Simulation summary

half-Heusler YPdBi was studied in r2SCAN+rVV10, where its D_calc equals 9.09 g/cm^3, its energy relative to the most stable decomposition products equals -134 meV atom⁻¹ and its atomisation energy per atom equals 4.82 eV/atom.

Within r2SCAN+rVV10, Fe₄Br₃F₅ [P1] is found to have a largest local moment of 3.42 Bohr magnetons, a magnetization of 0.00 T and an E(lowest non-FM order) − E(FM) of -4 meV per magnetic atom.

Within r²SCAN, CoBe₃ [P3m1] is found to have a modulus of rigidity of 145.9 GPa and an E of 333 GPa.

MnPdSn [F-43m] was studied in r2SCAN+rVV10, where its largest local moment equals 4.12 Bohr magnetons, its magnetization equals 0.79 T, its abs((N_↑ − N_↓)/(N_↑ + N_↓)) at E_F equals 27 % and its E(lowest non-FM order) − E(FM) equals 59 meV per magnetic atom.